Computed values

* Bi2GeTeO8 (I-4): DFT (r2SCAN) magnetic moment per atom 0.00 μ_B/atom
* (10-14)-oriented SrCa(CO3)2 surface (R-3): DFT (r2SCAN) γ_surf 0.48 J/m2
* LiY2FeO6 (P21/c), neutral O monovacancy (VO): r2SCAN+rVV10 change in total supercell magnetisation on introducing a vacancy 1.25 Bohr magnetons
* PbAl2O4 (P1): DFT (r2SCAN) enthalpy of formation -2.67 eV/atom
* (0001)-oriented KSc(CO3)2 surface (R-3c): DFT (r2SCAN) (remark: may be polar) γ_surf 0.95 J/m2
* (100)-oriented Rb2MgZn2Si2H10 surface (C2/m): DFT (r2SCAN) γ_surf 0.22 J/m2
* Na2Li2Mg2Sn6B9N9Se16 (P-6m2): r2SCAN+rVV10 weighted surface energy γ̄ (Wulff shape) 0.36 J/m2, percentage of total facet area from the dominant form in the equilibrium morphology 78 %, equilibrium morphology flatness 7.03, equilibrium crystal shape (ECS) elongation 1, Wulff crystal sphericity 0.53, nanoparticle formation energy (size 5 nm) -0.922 eV/atom
* Ac4TeSeS4 (P21/m): r2SCAN+rVV10 enthalpy of formation -2.41 eV/atom
* RaAl4 (I4/mmm): DFT (r2SCAN) lowest E_f (antisite pair) 4.19 eV
* (110)-oriented Sc2NiRu surface (Fm-3m): DFT (r2SCAN) γ_surf 1.89 J/m2
* Fe2Pd5Pt2 (Cm): DFT (r2SCAN) shear modulus of elasticity 66 GPa, modulus of elasticity in tension 178 GPa
* Ba2PtO2 (I4/mmm): DFT (r2SCAN) shear modulus of elasticity 36 GPa, modulus of elasticity in tension 93 GPa
* Na4Zr3O8 (P4132): DFT (r2SCAN) electron self-trapping energy 0.73 eV, electron polaron level below the CBM 2.00 eV, depth of the small electron polaron state localised on zirconium 2.00 eV
* ScTiTa2C3N (P4/nmm): DFT (r2SCAN) enthalpy of formation -1.14 eV/atom
* Ba24HgHf5O36 (P-3): r2SCAN0 (remark: the magnetic order is undecided) highest magnetic moment on any atom 0.34 Bohr magnetons, net magnetization 0.02 T, energetic preference for ferromagnetism over the lowest-lying alternative ordering 221 meV per magnetic atom
* Ni3GeSi5 (Imm2): DFT (r2SCAN) shear modulus of elasticity 56 GPa, modulus of elasticity in tension 150 GPa
* CuHgInTe3 (Cm): r2SCAN+rVV10 magnetic moment per atom 0.00 μ_B/atom
* KSr7As3Te3 (R3): r2SCAN+rVV10 volume 32.5 Å^3/atom
* (114)-oriented Co3Rh8Ge4 surface (P4/mmm), slab: large: DFT (r2SCAN) r²SCAN ΔE_ads(N) -0.27 eV, r²SCAN ΔE_ads(O) 0.41 eV, difference in adsorption energies (N minus O) at the r²SCAN level -0.68 eV
* FeAl (P4/mmm): r2SCAN with the RPA's correction RPA-corrected average energy of a set of vacancies 1.26 eV
* (100)-oriented Sc3Ni6Si2 surface (Im-3m), no spin: DFT (r2SCAN) γ_surf 2.05 J/m2
* ThPtPb (F-43m): hybrid DFT (HSE06) theoretical band gap Eg 0.59 eV
* LiHgAl3Si3O12 (P-1): hybrid DFT (HSE06) theoretical band gap Eg 4.30 eV
* Sc2GeTe (R-3m): DFT (r2SCAN) enthalpy of formation -1.18 eV/atom
* Bi3AsO6 (P-1): HSE06+D3 theoretical direct band gap 3.68 eV, theoretical band gap with SOC 3.20 eV, crystal density 7.91 g/cm³, formation energy ΔEcp relative to the most competing phases 47 meV per atom
* RbZr2Ti4Si10AsTe (Imm2): DFT (r2SCAN) enthalpy of formation -0.67 eV/atom
* Sc2S3 (Fddd), (010) surface: learned potential, on a structure that it relaxed and DFT didn't ΔE_O* (MLFF energy and relaxation, not DFT-relaxed) 1.42 eV
* MgMn4Ta4Nb4O24 (P1): hybrid DFT (HSE06) magnetic moment per atom 0.00 μ_B/atom
* Hg5Cd5Te2S8 (P21): DFT (r2SCAN) magnetic moment per atom 0.00 μ_B/atom
* hcp Ag (P63/mmc): DFT (r2SCAN) enthalpy of formation 0.01 eV/atom
* MgZr2TiN4 (R-3m), H at an interstitial site (H_i): MS2 (remark: in a cell of 24 atoms) H binding energy (one added atom) -1.06 eV, change in cell volume induced by one extra hydrogen atom 2.6 Å³
* Sc2Ni3Si (P63/mmc), (10-12) surface: RPBE (remark: on (10−12), next to Ni and Sc) dissociative adsorption barrier of gas-phase N2 (RPBE) 0.60 eV, RPBE energy barrier for N2 dissociation from the molecularly adsorbed state 1.11 eV, RPBE transition-state energy for N2 dissociation 0.60 eV, E_ads(dissociated N2, adjacent fragments, RPBE) -0.18 eV